DFT results

Ni2Co2SiGe (#156), at 2.5 gigapascals | DFT (PBEsol) | lattice parameter a 3.888 Å | c 4.916 Å | ρ_calc 8.671 g/cc | mean nearest-neighbour distance 2.308 Å
TiPbO2S (#123) | DFT (PBEsol) | enthalpy of formation -1.8 eV atom⁻¹
Pb2CuO2Cl2 (I4/mmm), on the lattice of Ca2CuO2Cl2 | TPSS | D(E) averaged from about 0.2 eV below to about 0.2 eV above E_F 0.131 states/eV per atom
MoKCsF6 (#216), uniaxial strain ∥ [111]: +0.8% | DFT-LDA | volume per atom 17 Å³ per atom